Crystal; Symmetry; Case; Method; Result
CoCrCaC2; I-4m2; -; PET-OMat-S (machine-learned potential); compression modulus 103 GPa
AlGaInSe3; Cm; -; r²SCAN+D3(BJ); calculated band-gap energy 1.79 eV
Co21Mn2B6; Fm-3m; at a pressure of 3 GPa; PET-OMat-S (machine-learned potential); volume per atom 9.5 Å³/atom
ordered Sn0.45Ge0.15Si0.4; C2; -; r²SCAN; volume per atom 26.8 Å³/atom